Calculated properties

r2SCAN+rVV10 run on amorphous 44.2SnO2-39.5ZnO-16.3Ga2O3 (mol%) (remark: a learned potential made the glass) finished: isochoric specific heat capacity from harmonic phonons at 500 K = 0.507 kJ/(kg K), isochoric specific heat capacity from harmonic phonons at 600 K = 0.523 kJ/(kg K)